Computed values

When a La atom occupying a Ba lattice site in BABF (space group P6̄2c, #190) is calculated with r2SCAN with HSE06 band edges (remark: further charges may be stable), the E(+/−) - E_VBM is 7.14 eV, the E_CBM - E(+/−) is 1.17 eV, the E(−/3−) - E_VBM is 7.85 eV and the E_CBM - E(−/3−) is 0.45 eV. We ran r2SCAN + spin-orbit coupling on ScRhSi₂ (space group Pnma, #62) (remark: The undoped crystal's own electrons and holes change the coefficient by 10 μV/K or more up to 10²¹ per cm³ at 300 K, up to 10²¹ at 600 K and up to 10²¹ at 900 K, and the second set's often at heavier doping and lower temperature too. Those values hang on the overlap, and on giving electrons and holes the same relaxation time. HSE06 gives these bands no gap) and found that its Seebeck tensor component S_cc at 300 K without doping is 2 uV/K and its Seebeck tensor component S_cc at 900 K without doping is -4 uV/K. When Sc₆CrTe₂ (space group P6̄2m, #189) is calculated with r2SCAN + spin-orbit coupling, the m_orb(Cr) for M ∥ c is -0.013 μB and the Cr orbital magnetic moment (spin quantization axis along a) is -0.013 μB. When Al on Ti's site in In2TiO5 (space group Pnma) (in the growth that favours it most) is calculated with r2SCAN with HSE06 band edges (remark: further charges may be stable), the defect formation energy ΔH_D,q (q = +2, E_F = E_V) is -0.13 eV and the defect formation energy ΔH_D,q (q = 0, E_F = E_V) is 1.77 eV. We ran r²SCAN on Cu₅Au₂Ga₂ (space group P1̄, #2) and found that its V_zz(Au) is 12.5 ×10²¹ V/m², its asymmetry parameter of the electric field gradient at Au is 0.57, its magnitude of the Au quadrupole coupling constant is 165 MHz and its highest zero-field quadrupole resonance frequency of the Au nuclei is 86.8 MHz. We ran r2SCAN+rVV10 on magnesium hexafluoroantimonate (space group C2, #5) and found that its rms vibrational amplitude of F in the a direction at 298 K is 0.120 Å, its root-mean-square displacement of fluorine atoms along b at 298 K is 0.122 Å and its rms displacement of F along c at 298 K is 0.122 Å. We ran r²SCAN on Fe₄NiIr (space group P2₁/m, #11) and found that its magnitude of the Ir quadrupole coupling constant is 54.4 MHz and its highest zero-field quadrupole resonance frequency of the Ir nuclei is 28.2 MHz. When an O atom occupying a N lattice site in Sr₂CrN₃ (space group P1̄, #2) (2i site at (0.4, 0.84, 0.91), under the growth conditions most favorable for the defect) is calculated with r2SCAN with HSE06 band edges (remark: further charges may be stable), the defect formation energy ΔH_D,q (q = +1, E_F = E_V) is -0.32 eV and the defect formation energy ΔH_D,q (q = 0, E_F = E_V) is 0.75 eV. We ran r2SCAN+rVV10 on KHgAs (space group P6₃/mmc, #194) and found that its V_zz(Hg) is 48.7 ×10²¹ V/m² and its asymmetry parameter of the electric field gradient at Hg is 0.00. When TlAgFeCl5 (space group C2/c) is calculated with r2SCAN+U+rVV10 shifted to the HSE06 gap, the photon energy hν at the 10 per micron onset of direct absorption is 2.03 eV. When Mg₃RhPt₂ (space group P4/mmm, #123) is calculated with r²SCAN, the V_zz(Pt) is -7.54 ×10²¹ V/m² and the asymmetry parameter of the electric field gradient at Pt is 0.00. When p-type transport in 8H-zinc sulfide is calculated with HSE06 + spin-orbit coupling, the Seebeck coefficient at 300 K and a carrier concentration of 1e+18 cm⁻³ is 544 uV/K, the Seebeck coefficient at 300 K and a carrier concentration of 1e+19 cm⁻³ is 348 uV/K, the Seebeck coefficient at 300 K and a carrier concentration of 1e+20 cm⁻³ is 172 uV/K and the Seebeck coefficient at 300 K and a carrier concentration of 1e+21 cm⁻³ is 65 uV/K. When Nd₂Cu(SO₄)₂(TeO₃)₂ (space group P1̄, #2) (at a temperature of 300 K) is calculated with r²SCAN, the lattice thermal conductivity along the a axis within a single 100 nm grain is 2.4 W/(m·K), the κ_L along b in a single 100 nm grain is 1.5 W/(m·K) and the κ_L along c in a single 100 nm grain is 1.5 W/(m·K). We ran r²SCAN on Ba₅Si₂As (space group I4/mcm, #140) and found that its convex hull distance ΔE_hull is 22 meV atom⁻¹, its crystal binding energy relative to isolated atoms is 3.52 eV per atom, its density of states at the Fermi level is 0.03 per eV per atom and its Sommerfeld constant without mass enhancement is 0.56 mJ/(mol K²). When MnPd₉Sb₂ (space group P4/mmm, #123) is calculated with r2SCAN + spin-orbit coupling, the m_orb(Mn) for M ∥ c is 0.014 μB and the Mn orbital magnetic moment (spin quantization axis along a) is 0.015 μB. When holes in Hg2TeO3 (space group Pma2) is calculated with r2SCAN + spin-orbit coupling, the Seebeck coefficient at 300 K and a carrier concentration of 1e+21 cm⁻³ is 28 uV/K.